First-principles data

Formula & System & Functional & Remark & Result \\
\hline
In0.5Ga0.5P(001)(2×2)-H & band of the P-H stretch of PH bonded to Ga, In and P (one mode per cell) at the reacting site before the step Zn(CH3)2(g) + H* → ZnCH3* + CH4(g) (at a surface P atom; with one H on each dimer), A_cell = 1.3 nm² & r2SCAN+rVV10 & - & mean internuclear distance r of the bonds taking part in the stretch 1.414 Å; longitudinal interatomic force constant (Cartesian IFC) of the bond 20.3 eV/Å² \\
β-Si3N4(0001) with 6.0 NH2 and 6.0 NH per nm² & band of the symmetric Si-N stretch of N bonded to Hf and two Si (one mode per cell) at the reacting site before the step N-H* + N-Hf(NH2)3* → (N)2Hf(NH2)2* + NH3 (earlier: HfCl4 binds at N-H and loses Cl as HCl, then NH3 replaces the grafted group's Cl with NH2, releasing HCl (three times)), 1.5 nm² cell & PBEsol & - & mean internuclear distance r of the bonds taking part in the stretch 1.702 Å \\
InGaZnO4 (amorphous, surface OH: 6.9 nm⁻²) & band of the O-H stretch of OH bonded to two Zn (one mode per cell) at the reacting site after the step O-H* + O-SiH2(NHtBu)* → (O)2SiH2* + tBuNH2 (earlier: SiH2(NHtBu)2 binds at O-H and loses NHtBu as tBuNH2), A_cell = 1.2 nm² & PBEsol & one small patch, and a learned potential made the glass; the product may have lower forms & mean internuclear distance r of the bonds taking part in the stretch 0.975 Å \\
α-cristobalite SiO2(101) with a surface NH2 density of 4.9 nm⁻² & band of the symmetric N-H stretch of NH2 bonded to Si (2 modes per cell) at the reacting site after the step N-H* + HfCl4 → N-HfCl3* + HCl, A_cell = 1.6 nm² & PBEsol & one of several forms of this termination; the product may have lower forms & mean internuclear distance r of the bonds taking part in the stretch 1.025 Å \\
H-terminated Si0.5Ge0.5(100)-(2×1) (one H per dimer atom) & band of the N-C stretch of CH3 bonded to N (mixed with the C-C stretch of CH3 bonded to C; 3 modes per cell) at the reacting site after the step Si-H* + Hf(NEtMe)4 → Si-Hf(NEtMe)3* + HNEtMe, A_cell = 1.2 nm² & PBEsol & one random arrangement of the alloy; the product may have lower forms & mean internuclear distance r of the bonds taking part in the stretch 1.449 Å \\
adsorbate-free Mo(110) & band of the antisymmetric Mo-C stretch of C bonded to three Mo and O (mixed with the skeletal bend at C bonded to three Mo and O; one mode per cell) at the reacting site after the step CoCp(CO)2 → Co(C5H5)(CO)* + CO*, A_cell = 1.1 nm² & PBEsol & the product may have lower forms & mean internuclear distance r of the bonds taking part in the stretch 2.280 Å \\
H-terminated Si(100)-(2×1) (one H per dimer atom) & band of the symmetric C-H stretch of CH3 bonded to C (one mode per cell) at the reacting site after the step Si-H* + Ru(EtCp)(dmpd) → Si-Ru(EtCp)* + Hdmpd (dmpd = 2,4-dimethylpentadienyl), A_cell = 1.2 nm² & r2SCAN+rVV10 & the product may have lower forms & mean internuclear distance r of the bonds taking part in the stretch 1.094 Å; longitudinal interatomic force constant (Cartesian IFC) of the bond 29.7 eV/Å² \\
hydroxylated (-111) face of monoclinic-phase HfO2 with singly coordinated OH at 2.3 nm⁻² and bridging OH at 2.3 nm⁻² & band of the O-H stretch of hydrogen-bonded OH bonded to two Hf (one mode per cell) at the reacting site after the step O-H* + ZrCl4 → O-ZrCl3* + HCl, A_cell = 1.3 nm² & rev-vdW-DF2 & the product may have lower forms & mean internuclear distance r of the bonds taking part in the stretch 1.015 Å \\
adsorbate-free Al(111) & band of the symmetric Al-N stretch of N bonded to two Al and two C (mixed with the motion of the slab's own bonds; one mode per cell) at the reacting site after the step SiMe3* → SiMe2* + Me* (earlier: SiMe3(NMe2) dissociates at its bond to NMe2), A_cell = 1.1 nm² & rev-vdW-DF2 & the product may have lower forms & mean internuclear distance r of the bonds taking part in the stretch 2.009 Å \\
AlN(10-10) passivated with one OH group on every outermost Al and one H atom on every outermost N & band of the Al-O stretch of O bonded to Al and Hf (mixed with the Hf-O stretch of O bonded to Al and Hf; one mode per cell) at the reacting site after the step O-H* + HfCl4 → O-HfCl3* + HCl, A_cell = 0.9 nm² & HSE06-D3(BJ) & the product may have lower forms & mean internuclear distance r of the bonds taking part in the stretch 1.725 Å \\
hydroxylated monoclinic ZrO2(-111), with 4.5 bridging OH per nm² & band of the O-H stretch of hydrogen-bonded OH bonded to two Zr (one mode per cell) at the reacting site after the step O-H* + HfCl4 → O-HfCl3* + HCl, 1.3 nm² cell & rev-vdW-DF2 & the product may have lower forms & mean internuclear distance r of the bonds taking part in the stretch 0.979 Å \\
bare W(110) & band of the symmetric C-H stretch of CH2 bonded to C and Ru (2 modes per cell) at the reacting site after the step Ru(dmbd)(CO)3 → Ru(dmbd)(CO)2* + CO* (dmbd = 2,3-dimethylbutadiene), 1.1 nm² cell & r2SCAN+rVV10 & the product may have lower forms & mean internuclear distance r of the bonds taking part in the stretch 1.085 Å; longitudinal interatomic force constant (Cartesian IFC) of the bond 32.3 eV/Å² \\
bare α-Al2O3(0001) & band of the Al-N stretch of N bonded to Al and two C (mixed with the motion of the slab's own bonds; symmetric N-C stretch of CH3 bonded to N; one mode per cell) at the reacting site after the step SiMe2(NMe2)2 → SiMe2(NMe2)* + NMe2*, 1.4 nm² cell & rev-vdW-DF2 & other bonds also changed, which the equation doesn't show; the product may have lower forms & mean internuclear distance r of the bonds taking part in the stretch 1.834 Å \\
bare Ru(0001) & band of the C-H stretch of CH3 bonded to N (the highest in wavenumber of 7 such; 2 modes per cell) at the reacting site after the step Ta(NMe2)5 → Ta(NMe2)4* + NMe2*, 1.0 nm² cell & r2SCAN+rVV10 & the product may have lower forms & mean internuclear distance r of the bonds taking part in the stretch 1.084 Å; longitudinal interatomic force constant (Cartesian IFC) of the bond 31.2 eV/Å² \\
adsorbate-free Ir(111) & band of the Mo-O stretch of O bonded to Ir and Mo (one mode per cell) at the reacting site after the step MoOCl4 → MoOCl3* + Cl*, A_cell = 1.0 nm² & r2SCAN+rVV10 & the product may have lower forms & mean internuclear distance r of the bonds taking part in the stretch 1.768 Å; longitudinal interatomic force constant (Cartesian IFC) of the bond 28.6 eV/Å² \\